| Compound | Space group | Theory | Result |
|---|---|---|---|
| C3 N1 S4 Sc8 | R-3m, no. 166 | r2SCAN | ⟨V<sub>Bader</sub>⟩(Sc) 9.7 Å^3; ⟨V<sub>Bader</sub>⟩(C) 17.9 Å^3; ⟨V<sub>Bader</sub>⟩(N) 16.2 Å^3; ⟨V<sub>Bader</sub>⟩(S) 23.0 Å^3 |
| (C<sub>6</sub>H<sub>4</sub>O<sub>2</sub>)(C<sub>6</sub>I<sub>2</sub>F<sub>4</sub>) | P-1, no. 2 | r2SCAN+rVV10 | ⟨V<sub>Bader</sub>⟩(C) 9.4 Å^3; ⟨V<sub>Bader</sub>⟩(H) 6.4 Å^3; ⟨V<sub>Bader</sub>⟩(O) 17.1 Å^3; ⟨V<sub>Bader</sub>⟩(I) 42.5 Å^3; ⟨V<sub>Bader</sub>⟩(F) 15.1 Å^3 |
| Hf1 K1 Na1 Te3 | C2/m, no. 12 | r2SCAN+rVV10 | ⟨V<sub>Bader</sub>⟩(K) 21.4 Å^3; ⟨V<sub>Bader</sub>⟩(Na) 10.5 Å^3; ⟨V<sub>Bader</sub>⟩(Hf) 15.3 Å^3; ⟨V<sub>Bader</sub>⟩(Te) 48.0 Å^3 |
| Cu1 Ga1 Mn1 Rh1 | F-43m, no. 216 | r2SCAN | ⟨V<sub>Bader</sub>⟩(Mn) 10.7 Å^3; ⟨V<sub>Bader</sub>⟩(Rh) 17.9 Å^3; ⟨V<sub>Bader</sub>⟩(Cu) 12.5 Å^3; ⟨V<sub>Bader</sub>⟩(Ga) 12.6 Å^3 |
| C<sub>32</sub>H<sub>28</sub>F<sub>6</sub>N<sub>8</sub>O<sub>4</sub>Zn | P-1, no. 2 | r2SCAN+rVV10 | ⟨V<sub>Bader</sub>⟩(Zn) 9.0 Å^3; ⟨V<sub>Bader</sub>⟩(C) 9.5 Å^3; ⟨V<sub>Bader</sub>⟩(O) 17.7 Å^3; ⟨V<sub>Bader</sub>⟩(N) 11.9 Å^3; ⟨V<sub>Bader</sub>⟩(H) 6.3 Å^3; ⟨V<sub>Bader</sub>⟩(F) 15.1 Å^3 |
| Pd2 Pt1 Si1 | Fmmm, no. 69 | r2SCAN | ⟨V<sub>Bader</sub>⟩(Pd) 15.1 Å^3; ⟨V<sub>Bader</sub>⟩(Pt) 17.9 Å^3; ⟨V<sub>Bader</sub>⟩(Si) 9.8 Å^3 |
| F5 K1 Na1 Nb1 O1 | P4/nmm, no. 129 | r2SCAN | ⟨V<sub>Bader</sub>⟩(K) 18.3 Å^3; ⟨V<sub>Bader</sub>⟩(Na) 8.2 Å^3; ⟨V<sub>Bader</sub>⟩(Nb) 9.2 Å^3; ⟨V<sub>Bader</sub>⟩(O) 21.1 Å^3; ⟨V<sub>Bader</sub>⟩(F) 15.7 Å^3 |
| Pt1 Rh1 Ru1 W1 | Pmmm, no. 47 | r2SCAN | ⟨V<sub>Bader</sub>⟩(W) 13.0 Å^3; ⟨V<sub>Bader</sub>⟩(Ru) 14.1 Å^3; ⟨V<sub>Bader</sub>⟩(Rh) 14.1 Å^3; ⟨V<sub>Bader</sub>⟩(Pt) 16.4 Å^3 |
| Ca2MgAu3Al4 | P-4m2 | r2SCAN | ⟨V<sub>Bader</sub>⟩(Ca) 14.4 Å^3; ⟨V<sub>Bader</sub>⟩(Mg) 7.0 Å^3; ⟨V<sub>Bader</sub>⟩(Au) 37.5 Å^3; ⟨V<sub>Bader</sub>⟩(Al) 14.2 Å^3 |
| Ca1 Sr1 Zn2 | Amm2, no. 38 | r2SCAN | ⟨V<sub>Bader</sub>⟩(Sr) 23.4 Å^3; ⟨V<sub>Bader</sub>⟩(Ca) 18.3 Å^3; ⟨V<sub>Bader</sub>⟩(Zn) 36.8 Å^3 |
| Bi1 Cr1 Pd5 | P4/mmm, no. 123 | r2SCAN | ⟨V<sub>Bader</sub>⟩(Cr) 10.9 Å^3; ⟨V<sub>Bader</sub>⟩(Pd) 17.5 Å^3; ⟨V<sub>Bader</sub>⟩(Bi) 22.1 Å^3 |
| RhInSb | F-43m | r2SCAN | ⟨V<sub>Bader</sub>⟩(Rh) 20.4 Å^3; ⟨V<sub>Bader</sub>⟩(In) 18.9 Å^3; ⟨V<sub>Bader</sub>⟩(Sb) 24.7 Å^3 |
| Ca2 I2 Te1 | R-3m, no. 166 | r2SCAN+rVV10 | ⟨V<sub>Bader</sub>⟩(Ca) 14.6 Å^3; ⟨V<sub>Bader</sub>⟩(Te) 49.0 Å^3; ⟨V<sub>Bader</sub>⟩(I) 52.7 Å^3 |
| Ba2 O6 Po1 Ti1 | Fm-3m, no. 225 | r2SCAN | ⟨V<sub>Bader</sub>⟩(Ba) 22.6 Å^3; ⟨V<sub>Bader</sub>⟩(Ti) 6.9 Å^3; ⟨V<sub>Bader</sub>⟩(Po) 14.5 Å^3; ⟨V<sub>Bader</sub>⟩(O) 13.5 Å^3 |
| Ni1 Pd1 Sc1 Si3 | I4/mmm, no. 139 | r2SCAN | ⟨V<sub>Bader</sub>⟩(Sc) 11.0 Å^3; ⟨V<sub>Bader</sub>⟩(Ni) 15.5 Å^3; ⟨V<sub>Bader</sub>⟩(Pd) 17.8 Å^3; ⟨V<sub>Bader</sub>⟩(Si) 15.1 Å^3 |
| C<sub>15</sub>H<sub>17</sub>F<sub>2</sub>NO<sub>2</sub> | P2<sub>1</sub>, no. 4 | r2SCAN+rVV10 | ⟨V<sub>Bader</sub>⟩(C) 8.8 Å^3; ⟨V<sub>Bader</sub>⟩(H) 6.5 Å^3; ⟨V<sub>Bader</sub>⟩(O) 15.2 Å^3; ⟨V<sub>Bader</sub>⟩(N) 10.1 Å^3; ⟨V<sub>Bader</sub>⟩(F) 15.8 Å^3 |